First-principles data

Compound  Case  Theory  Remark  Result
reaction Ru(CH3)Cp(CO)2* → Ru(cyclo[CCHCHCHCH])(CH3)(CO)2* + H* on Ru(0001) precovered with 10.1 O per nm²  slab area 1.59 × 10⁻¹⁴ cm² per cell  rev-vdW-DF2  this method missed its lab check on clean surfaces' barriers; any barrier to entering the layer is left out  TS energy vs. gas-phase reactant 0.07 eV
reaction CoCp(CO)2* → CoCp(CO)* + CO* on Si-terminated CoSi2(111) precovered with 2.0 (Cp) per nm²  slab area 1.49 × 10⁻¹⁴ cm² per cell  RPBE//rev-vdW-DF2  the layer rearranges into a higher form than its reference, and a lower one may exist; the search may have missed a lower arrangement of the layer  TS energy vs. gas-phase reactant 1.01 eV; ΔE_a,app (covered − clean), with gas-phase reference states -0.08 eV
CH3CH2OH(ads) → CH3CHOH(ads) + H(ads) on Mo(110) at a PhEt precoverage of 1.7 nm⁻²  1.75 nm² cell, PhEt: ethylbenzene  RPBE//rev-vdW-DF2  the search may have missed a lower arrangement of the layer; any barrier to entering the layer is left out  TS energy vs. gas-phase reactant 1.26 eV
reaction Ti(CH3)2Cp2* → Ti(cyclo[CCHCHCHCH])(CH3)2(Cp)* + H* on Si-terminated C54-TiSi2(111) precovered with 8.8 Cl per nm²  slab area 1.82 × 10⁻¹⁴ cm² per cell  RPBE//rev-vdW-DF2  the barrier may be far too high, as the path may not begin at the reactant's lowest pose; the surface itself rearranges; counts from the reactant's rearranged layer; the top may be too high, as its layer is in a higher form than the reactant's; may include a further rebuilding of the surface  TS energy vs. gas-phase reactant 3.97 eV
reaction RuCp2* → Ru(cyclo[CCHCHCHCH])(Cp)* + H* on Al-terminated RuAl(100) precovered with 3.1 CH3CH(CH2)CH3 per nm²  slab area 1.61 × 10⁻¹⁴ cm² per cell  RPBE//rev-vdW-DF2  the saddle has no imaginary mode on a rigid slab  TS energy vs. gas-phase reactant 3.01 eV; ΔE_a,app (covered − clean), with gas-phase reference states 1.55 eV
reaction Al(iPr-amd)(CH3)2* → Al(CH3)2* + iPr-amd* on Co(0001)  iPr-amd: N,N'-diisopropylacetamidinate  RPBE//rev-vdW-DF2  the barrier may be far too high, as the path may not begin at the reactant's lowest pose; only an estimate, as no saddle converged  TS energy vs. gas-phase reactant 3.42 eV
Si3H8* scission to SiH3SiHSiH3* + H* on Si-terminated PtSi (011) (axis convention b < a < c) precovered by 5.1 F nm⁻²  slab area 1.58 × 10⁻¹⁴ cm² per cell  optB88-vdW//rev-vdW-DF2  the same calculation in rev-vdW-DF2 missed its lab check on clean surfaces' barriers; any barrier to entering the layer is left out  TS energy vs. gas-phase reactant -0.22 eV
reaction Ir(C2H4)2(Cp)* → Ir(C2H4)(Cp)* + C2H4* on Ir(111) precovered with 5.0 O per nm²  slab area 1.61 × 10⁻¹⁴ cm² per cell  RPBE//rev-vdW-DF2  any barrier to entering the layer is left out  TS energy vs. gas-phase reactant 1.84 eV
decomposition of HCOOH* to HCOO* + H* over Rh(111) in the presence of coadsorbed cyclopentadienyl (Cp) at 1.3 nm⁻²  slab area 1.57 × 10⁻¹⁴ cm² per cell  r²SCAN+rVV10//rev-vdW-DF2  the same calculation in rev-vdW-DF2 missed its lab check on clean surfaces' barriers; any barrier to entering the layer is left out; the slab's lower magnetic state isn't used  TS energy vs. gas-phase reactant -0.63 eV
Si2H6* → 2 SiH3* on Si-terminated NbSi2(10-12) with 7.8 CH3O/nm² preadsorbed  slab area 1.53 × 10⁻¹⁴ cm² per cell  RPBE//rev-vdW-DF2  the surface itself rearranges; the barrier may be too low, as DFT didn't follow the whole path  TS energy vs. gas-phase reactant 3.94 eV
the reaction WOF4* → WOF3* + F* on Si-terminated tetragonal WSi2(112) precovered with 12.1 O per nm²  1.24 nm² cell  r²SCAN+rVV10//rev-vdW-DF2  the same calculation in rev-vdW-DF2 missed its lab check on clean surfaces' barriers; the barrier may be too high, as the path starts above the reactants' lowest state; the surface itself rearranges; the layer rearranges into a higher form than its reference, and a lower one may exist; may include a further rebuilding of the surface; DFT didn't follow the whole path; an earlier saddle may be higher  TS energy vs. gas-phase reactant -0.71 eV
reaction AlH3(N(CH3)3)* → AlH2(N(CH3)3)* + H* on Al-terminated Al3Ti(110) precovered with 7.1 CH3 per nm²  slab area 1.4 × 10⁻¹⁴ cm² per cell  rev-vdW-DF2  this method missed its lab check on clean surfaces' barriers; the layer has a lower arrangement that the search missed; the layer rearranges into a higher form than its reference, and a lower one may exist; the search may have missed a lower arrangement of the layer; the layer is metastable  TS energy vs. gas-phase reactant -0.60 eV; ΔE_a,app (covered − clean), with gas-phase reference states 0.80 eV